{"formula": "amorphous InGaZnO4", "case": "O atom (bonded to 2 In and 2 Ga; to 2 In and 1 Ga without the defect; 2.93 Å from the defect) at an O vacancy with one H 2.6 Å away (charge -1; as H on metal; the missing O was bonded to 1 In, 1 Ga and 1 Zn; the metals nearest to the vacant site are In at 1.5 Å, Ga at 1.6 Å, Ga at 2.6 Å, Ga at 3.5 Å and Ga at 3.6 Å)", "xc": "r2SCAN meta-GGA", "remark": "such values missed their lab check; a learned potential made the glass; the structure isn't a minimum in HSE06; metals trap two of the electrons, and in HSE06 such forms are almost never as stable as charge +1", "quadrupole coupling C_Q of ¹⁷O [MHz]": 3.22, "field-gradient asymmetry η": 0.09}
{"formula": "amorphous InZnO_x (In/Zn = 2/1)", "case": "In atom (with a share of the trapped electrons; neighbours O at 2.08, 2.26, 2.26, 2.35 and 2.49 Å; nearest metal In at 3.02 Å; 2.81 Å from the defect) at interstitial H (charge -1; as a hydroxyl; nearest metals In at 2.6 Å, In at 2.8 Å, In at 2.8 Å, In at 2.8 Å and In at 3.2 Å)", "xc": "r2SCAN ΔSCF", "remark": "not checked against measurements; a learned potential made the glass; it may ionize in a larger cell; metals trap two of the electrons, and in HSE06 such forms are almost never as stable as charge +1; includes a lasting rearrangement of the glass; without the cell's charged background, about 0.2 eV higher per unit of positive charge", "core-level In 3d binding-energy shift (relative to its element's mean in the defect-free film) [eV]": -0.36}